Computed values

Calculations on Y2Pd9In (space group P4/mmm) with r²SCAN yield an elastic constant C11 of 182 GPa, an elastic constant C12 of 123 GPa, an elastic constant C13 of 124 GPa, an elastic constant C33 of 184 GPa, an elastic constant C44 of 74.1 GPa and an elastic constant C66 of 68.4 GPa.
Calculations on NaSr2CrF8 (space group P2_1/c) with r²SCAN+U yield an elastic constant C46 of 4.0 GPa.
With r²SCAN, we obtain for NaInCr2O8·2H2O (space group C2/m) an elastic constant C11 of 50.8 GPa, an elastic constant C12 of 17.6 GPa, an elastic constant C13 of 33.3 GPa, an elastic constant C22 of 114 GPa, an elastic constant C23 of 40.1 GPa and an elastic constant C33 of 105 GPa.
Calculations on Y6C2PS3 (space group C2/m) with r²SCAN yield an elastic constant C46 of 16.1 GPa.
Calculations on roubaultite (Cu2U3O8(CO3)2(OH)2·4H2O) with r²SCAN+rVV10 yield an elastic constant C45 of 5.3 GPa, an elastic constant C46 of 12.3 GPa and an elastic constant C56 of 14.1 GPa.
With r²SCAN+U, we obtain for LiFeSi2O6 pyroxene (space group C2/c) an elastic constant C11 of 173 GPa, an elastic constant C12 of 88.8 GPa, an elastic constant C13 of 71.7 GPa, an elastic constant C22 of 167 GPa, an elastic constant C23 of 83.3 GPa and an elastic constant C33 of 289 GPa.
With r²SCAN+rVV10, we obtain for C15H16O4S (space group P-1) an elastic constant C44 of 5.0 GPa, an elastic constant C55 of 6.6 GPa, an elastic constant C66 of 5.2 GPa, an elastic constant C14 of 0.2 GPa, an elastic constant C15 of -1.7 GPa and an elastic constant C16 of -2.0 GPa.
With r²SCAN+rVV10, we obtain for Y4GeTe4 (space group C2/m) an elastic constant C44 of 27.3 GPa, an elastic constant C55 of 28.3 GPa, an elastic constant C66 of 40.8 GPa, an elastic constant C15 of -1.2 GPa, an elastic constant C25 of -5.8 GPa and an elastic constant C35 of 16.9 GPa.
Calculations on HfTiAl4 (space group F-43m) with r²SCAN yield an elastic constant C11 of 275 GPa, an elastic constant C12 of 49.4 GPa and an elastic constant C44 of 100 GPa.
Calculations on Hf4NSe5 (space group C2/m) with r²SCAN yield an elastic constant C46 of -5.4 GPa.
With r²SCAN+rVV10, we obtain for BS2 (boron disulfide) (space group P2_1/c) an elastic constant C46 of 1.0 GPa.
Calculations on Ti5MoMn6 (space group Immm) with r²SCAN yield an elastic constant C44 of 42.2 GPa, an elastic constant C55 of 99.2 GPa and an elastic constant C66 of 42.2 GPa.